{"formula": "In8Ga2PNAs8", "sg": "C2", "xc": "GGA-PBEsol", "mean distance from P to its 4 nearest neighbours [Å]": 2.565, "mean distance from N to its 4 nearest neighbours [Å]": 2.161}
{"formula": "(11-20)-oriented ordered In0.25Al0.75P surface", "sg": "P3m1", "case": "5.9 Å slab", "xc": "GGA-PBE", "ionization potential [eV]": 5.68}
{"formula": "(11-20)-oriented IGZO surface", "sg": "R3m", "case": "5.0 Å slab", "xc": "LDA", "remark": "doubtful: it includes the strain energy of another functional's geometry", "surface energy [J/m²]": 1.55}
{"formula": "(11-20)-oriented CuPt-ordered In0.5Ga0.5As surface", "case": "4.2 Å slab", "xc": "GGA-PBE", "surface energy [J/m²]": 0.37}
{"formula": "2H delafossite copper gallium oxide", "xc": "GGA-PBEsol", "lattice constant a [Å]": 2.974, "lattice constant c [Å]": 11.43, "density [g/cm³]": 6.271, "mean distance to the nearest neighbour [Å]": 1.882, "shortest distance between two atoms [Å]": 1.845, "experiment": "CuGaO2 (R-3m): density 6.034 g/cm³ (X-ray)"}
{"formula": "(010)-oriented Sn3Ge3SeS2Te3 surface", "sg": "Cm", "case": "12.4 Å slab", "xc": "GGA-PBEsol", "theoretical smallest direct gap [eV]": 0.753}
{"formula": "TiNbGeSi3", "sg": "C2", "xc": "PET-OMAD-S (machine-learned potential)", "formation energy [eV per atom]": -0.61}
{"formula": "Rh3Al", "sg": "P6_3/mmc", "xc": "LDA", "remark": "doubtful: it includes the strain energy of another functional's geometry", "formation energy [eV per atom]": -0.45}
{"formula": "(11-20)-oriented Ga3NAs2 surface", "sg": "P3m1", "case": "7.5 Å slab", "xc": "GGA-PBE", "ionization potential [eV]": 5.05}
{"formula": "BiSbSeTe2", "sg": "P1", "case": "neutral antimony-on-bismuth antisite defect (next to 4 Se and 2 Te), 30 atoms per supercell", "xc": "GGA-PBEsol", "mean outward shift of the defect site's first shell of neighbours [Å]": -0.055, "largest shift of a host atom [Å]": 0.095}
{"formula": "RbH2CdOI3", "sg": "Cc", "case": "nitrogen-on-oxygen substitution, on 1 of 4 sublattice sites", "xc": "LDA", "theoretical widest gap near the Fermi level [eV]": 1.174, "theoretical gap between filled and empty levels [eV]": 1.174}
{"formula": "marcasite FeTe2", "sg": "Pnnm", "case": "neutral Fe vacancy, 24-atom cell", "xc": "r²SCAN", "density of states within about 0.4 eV of the Fermi level [states/eV per atom]": 0.369}